Simulation summary

A sheet of GeBi2Se2Te2 [R3m] (1 layer) was studied in HSEsol (remark: doubtful), where its ionization energy equals 5.11 eV.

Within optB86b-vdW, the (10-10) surface plane of AlN (aluminium nitride) (t_film = 13.6 Å) is found to have an ionization energy of 5.78 eV. Experiment gives AlN (P63mc) an ionisation energy of 9.5 eV (air-exposed epitaxial film, unchanged after sputter and anneal, synchrotron ARUPS).

Within r²SCAN+rVV10, a two-dimensional crystal of Sb2STe2 [#160] (2-layer stack) (remark: doubtful) is found to have an ionization energy of 4.31 eV.

Within DFT-PBEsol, the (001) surface of AgTaS3 [Pnma] (6.1 Å film) is found to have an ionization energy of 5.65 eV.

Within RPBE, a two-dimensional crystal of Mo4S6TeSe (remark: doubtful) is found to have an ionization energy of 5.90 eV.

Within HSE06@PBE, a (010)-oriented InAl3N4 surface [#8] (t_film = 8.0 Å) is found to have an ionization energy of 6.30 eV.

A two-dimensional crystal of CdCl2-type nickel diiodide [#166] (2-layer stack) was studied in rev-vdW-DF2 (remark: not the ground state), where its ionization energy equals 5.27 eV.

Within PBE0@PBE, the (11-20) surface of HfSiC2 [R3m] (8.2 Å film) is found to have an ionization energy of 4.54 eV.